DFT results

[GGA-PBE] GeNb (#225): D(E) averaged from about 0.2 eV below to about 0.2 eV above EF = 0.762 states/eV per atom, mean Fermi velocity ⟨vF⟩ = 4.738 10⁵ m/s
[r2SCAN meta-GGA] Mo6S8Sb (#148), +4.5% biaxial strain in (0001), no Poisson relaxation: calculated E_gap = 0.0 eV